DFT results

Q: What does r2SCAN+rVV10 give for La4IrSe2S (P2/m, no. 10)?
A: The ρλ product along the least favorable axis is 37.3 ×10⁻¹⁶ Ω m².

Task: estimate the DFT-r2SCAN result for TiCrIr2B2 (P-62m, no. 189).
Answer: number of electrons in occupied 2p states per B atom 2.7 and centroid of the occupied B 2p PDOS (EF = 0) -5.21 eV